Calculated properties

Formula, Symmetry, Theory, Remark, Largest atomic moment [μB], Magnetisation [T], Size of the spin polarisation at Fermi level [%]
tetragonal SrY4As4, "I4/mmm, no. 139", r²SCAN+rVV10, -, 0.05, 0.02, 46
AcRuSi, P4/nmm, r2SCAN meta-GGA, the magnetic order is undecided, 0.02, 0.02, 4